## amorphous In-Ga-Zn oxide (In:Ga:Zn = 5:1:3), O atom (bonded to 1 In and 2 Ga; 3.12 Å from the defect) at an O vacancy with one H 2.4 Å away (charge -1; as H on metal; the missing O was bonded to 2 In, 1 Ga and 1 Zn; the metals nearest to the vacant site are In at 1.5 Å, In at 1.8 Å, Zn at 2.6 Å, Ga at 2.9 Å and Zn at 3.7 Å)
HSE06 on r²SCAN geometries results
remark: such values missed their lab check; a learned potential made the glass; it may ionize in a larger cell; metals trap two of the electrons, and in HSE06 such forms are almost never as stable as charge +1
nuclear quadrupole coupling constant C_Q of ¹⁷O: 5.36 MHz

## a regular Si-O bond near the interface of HfSiO4 on Si(001), 0.1 Å into the Si from interface 1, the upper (001) face of Si against HfSiO4, total charge 0, reaction: Si-O + HF → Si-F + H-O
r²SCAN+rVV10 results
remark: one path at one site in one model; the end is hardly a minimum; not checked against measurements
energy of the reaction-path end point relative to the neutral site and HF at infinite separation: 1.05 eV

## adsorbate-free Cu (111) facet, surface Cu atom (bonded to 9 Cu, and to Sn of the adsorbate; level with the adsorbate-free surface's top heavy atom; one of 3 alike) beside reacted SnH4 (split into H2Sn (on Cu) and 2 × H (on Cu)), surface concentration Γ = 1.14 nm⁻²
r²SCAN ΔSCF on r²SCAN+rVV10 geometries results
remark: its lab check passed, but had no case like this; other products may be lower
BE(Cu 2p3/2) relative to the Fermi edge with single-line experimental calibration: 932.82 eV
Cu 2p3/2 binding energy shift relative to the substrate peak: 0.02 eV
initial-state term of ΔEB(Cu 2p3/2) relative to the substrate line: -0.01 eV
core-hole screening contribution to the Cu 2p3/2 BE shift relative to the substrate signal: 0.03 eV

## hydroxylated wurtzite ZnO(10-10), with 3.0 terminal OH, 3.0 bridging OH and 3.0 H2O per nm² of surface, Zn atom (in C2H5Zn; bonded to C, and to 2 O of the surface) of the adsorbed product of the step O-H* + ZnEt2 → O-ZnEt* + C2H6, surface concentration Γ = 0.75 nm⁻²
r²SCAN+rVV10 results
remark: the product may have lower forms
Zn-C bond distance: 1.94 Å
minimum adsorbate–substrate bond length d(Zn–O): 1.92 Å
d_max(Zn–O_surf): 2.02 Å
height relative to the topmost heavy atom of the surface before adsorption: 0.2 Å

## amorphous InGaZnO_x (In/Ga/Zn molar ratio 5/1/6), O atom (neighbours Zn at 1.90 Å (which has 4 O), In at 2.13 Å (6 O), In at 2.17 Å (6 O), In at 2.40 Å (6 O)), quenched structure 7, no defects
HSE06 ΔSCF on r²SCAN geometries results
remark: not checked against measurements; a learned potential made the glass
core-electron binding energy shift ΔCEBE of O 1s from the O mean in the defect-free film: -0.19 eV

## InGaZnO4 in the amorphous phase, Zn atom (bonded to 4 O; 3.91 Å from the defect) at interstitial H (charge -1; as H on metal; nearest metals In at 1.8 Å, In at 2.2 Å, Zn at 2.4 Å, Ga at 3.1 Å and Ga at 3.3 Å)
LAK on r²SCAN geometries results
remark: such values missed their lab check; a learned potential made the glass; usually not the lowest form at this charge; includes a lasting rearrangement of the glass
⁶⁷Zn quadrupolar coupling constant C_Q: 25.4 MHz

## RhAl (Pm-3m), V migration by the vacancy mechanism, on Rh's site, paired with a vacancy of Rh
RPBE on r²SCAN geometries results
remark: not checked against measurements; an upper bound; activation energies built on it missed their lab check
barrier to long-range 3D migration: 3.22 eV
highest saddle-point energy for solute jumps, relative to the most stable solute–vacancy pair: 3.01 eV

## Co(acac)2 adsorbed on Al/Co-terminated CoAl(110), acac: acetylacetonate
rev-vdW-DF2 results
remark: the program warned about an electronic state
r(Co–C) within the adsorbate: 2.00 Å